Computed values

Calculations on gaseous C2F4 (name: tetrafluoroethylene) with ωB97M-V//ωB97X-D3(BJ) (remark: the ion is at best metastable) yield a C 2p share of the extra electron's orbital in the relaxed anion of 57 %, a C 2s share of the extra electron's orbital in the relaxed anion of 16 %, a F 2p share of the extra electron's orbital in the relaxed anion of 16 %, a share of the extra electron's orbital in the relaxed anion that lies outside the free atoms' occupied shells of 11 % and a root-mean-square radius of the extra electron's orbital in the relaxed anion of 1.6 Å. With ωB97M-V//ωB97X-D3(BJ), we obtain for gaseous CHFCl (name: chlorofluoromethyl radical) a C 2p share of the extra electron's orbital in the relaxed anion of 53 %, a C 2s share of the extra electron's orbital in the relaxed anion of 18 %, a Cl 3p share of the extra electron's orbital in the relaxed anion of 13 %, a F 2p share of the extra electron's orbital in the relaxed anion of 9 % and a root-mean-square radius of the extra electron's orbital in the relaxed anion of 1.5 Å. With ωB97M-V//ωB97X-D3(BJ), we obtain for gaseous AlMe2(hfac) (name: (hexafluoroacetylacetonato)dimethylaluminium) a C 2p share of the extra electron's orbital in the relaxed anion of 64 %, a O 2p share of the extra electron's orbital in the relaxed anion of 27 %, a F 2p share of the extra electron's orbital in the relaxed anion of 5 %, a share of the extra electron's orbital in the relaxed anion that lies outside the free atoms' occupied shells of 4 % and a root-mean-square radius of the extra electron's orbital in the relaxed anion of 1.9 Å.